r2SCAN meta-GGA run on Bi₆O₈S (space group No. 148) finished: density = 8.37 g/cm³, energy above competing phases = 26 meV/atom, cohesive energy = 3.80 eV/atom